DFT results

Mg3Cd3HfO8 (C2/m, No. 12)
functional: r2SCAN+D3(BJ)
remark: doubtful: it includes the strain energy of another functional's geometry
mixing energy relative to Mg6HfO8 and Cd6HfO8 in the Fm-3m structure: 74.01 meV per atom